DFT results

RPBE//r²SCAN+rVV10 run on Fe(110) + adatom, reaction Fe* + 2 HCl(g) + CO(g) → FeCl2(CO)(g) + H2(g) at the added Fe atom (originally bonded to 4 Fe), 1.44 nm² surface cell (remark: not checked against measurements) finished: ΔE_overall per atom removed = -0.96 eV